Computed values

Cu3TlSeS (C2/m) by HISS => calculated energy band gap 1.22 eV
PdKRb2F6 (I4/m) by HSE06 => calculated energy band gap 0.00 eV